First-principles data

## KTlOF₂ [P4/mmm, No. 123]
r2SCAN meta-GGA results
E_form: -1.91 eV/atom

## HfMoO₄(TeO₃) [P2₁/c, No. 14], spin-restricted
r2SCAN meta-GGA results
E_form: -2.28 eV/atom

## silver tin telluride Ag₂SnTe₃ [Cc, No. 9]
HSE06 hybrid DFT results
E_form: -0.22 eV/atom

## barium titanium sulfide [P6₃mc, No. 186]
r²SCAN+rVV10 results
E_form: -1.97 eV/atom

## Ho-Rh-Au compound Ho₆RhAu₂ [P6̄2m, No. 189]
r2SCAN meta-GGA results
E_form: -0.68 eV/atom

## Ag₂Mg₂TeO₆ [C2/m, No. 12]
r2SCAN meta-GGA results
E_form: -1.59 eV/atom

## TlFeO3 [P63/mmc]
r²SCAN+rVV10 results
E_form: -1.26 eV/atom

## copper iron chromium oxide CuFeCrO₄ [Imma, No. 74]
r²SCAN+U results
E_form: -1.64 eV/atom